Pb4Zn2SnTe7 [R3m] | MACE-MPA-0 (machine-learned potential) | formation energy from the elements: -0.33 eV atom⁻¹
Y₃Ru₂Cu [P4/mmm, no. 123] | DFT-LDA (remark: doubtful: it includes the strain energy of another functional's geometry) | formation energy from the elements: -0.27 eV atom⁻¹
WGeSi [P4/mmm, no. 123] | r²SCAN | formation energy from the elements: -0.06 eV atom⁻¹
SrAl₂GaSi [I4mm, no. 107] | r²SCAN | formation energy from the elements: -0.34 eV atom⁻¹
Cs₃KPt₂H₄ [P-4m2, no. 115] | GGA-PBEsol | formation energy from the elements: -0.29 eV atom⁻¹
Al₅Bi₃Se₃ [Pmm2, no. 25] | GGA-PBEsol | formation energy from the elements: -0.25 eV atom⁻¹
VSnS₃Te [P3m1, no. 156] | r²SCAN+D3(BJ) | formation energy from the elements: -0.57 eV atom⁻¹
YZr₂Au [P4mm, no. 99] | SCAN | formation energy from the elements: -0.46 eV atom⁻¹
CuRh₃ [I4/mmm, no. 139] | optPBE-vdW | formation energy from the elements: 0.03 eV atom⁻¹
CoCuSn2 [P-3m1] | r²SCAN+rVV10 | formation energy from the elements: 0.04 eV atom⁻¹
KLa₂RuO₆ [C2/m, no. 12] | DFT-LDA (remark: not the ground state; doubtful: it includes the strain energy of another functional's geometry) | formation energy from the elements: -2.60 eV atom⁻¹
NiAs-type CrSe [P63/mmc] | r²SCAN (remark: not the ground state) | formation energy from the elements: -0.69 eV atom⁻¹
InBiS₂ [P2/c, no. 13] | PET-OMat-S (machine-learned potential) | formation energy from the elements: -0.39 eV atom⁻¹
FeNi₂S₄ [C2/m, no. 12] | optB86b-vdW (remark: doubtful: it includes the strain energy of another functional's geometry) | formation energy from the elements: -0.47 eV atom⁻¹
GaS [R-3m] | r²SCAN+D3(BJ) | formation energy from the elements: -0.82 eV atom⁻¹; vs expt.: GaS (hexagonal, P63/mmc): formation enthalpy = -209.2 kJ/mol (298 K)
LaAuPdIn [R3m, no. 160] | DFT-LDA (remark: doubtful: it includes the strain energy of another functional's geometry) | formation energy from the elements: -0.70 eV atom⁻¹